Calculated properties

## cubic SrCa3Mg (space group Pm-3m, No. 221), scandium replacing strontium, 1 of 6 replaced
DFT (PBEsol) results
mean distance from the doped site to its 14 nearest neighbours: 3.735 Å
change in volume per atom: -2.374 %

## A15 V3Si (space group Pm-3n), Cr substituting for V, 8.33% Cr
r2SCAN meta-GGA results
remark: doubtful: the cells may differ in a second way, such as a distortion that only some of them made, so their differences needn't come from the stated change
mean distance from the doped site to its 14 nearest neighbours: 2.695 Å

## tetragonal Zr2Ag3 (space group I4/mmm, No. 139), niobium replacing zirconium, 1 of 10 replaced
r2SCAN meta-GGA results
mean distance from the doped site to its 14 nearest neighbours: 3.223 Å
change in volume per atom: -1.403 %

## hexagonal MnCoGe (space group P63/mmc), Pb substituting for Mn, 1 in 12
r2SCAN meta-GGA results
remark: doubtful: the cell, or its vacuum, may be too small for this result
mean distance from the doped site to its 14 nearest neighbours: 2.817 Å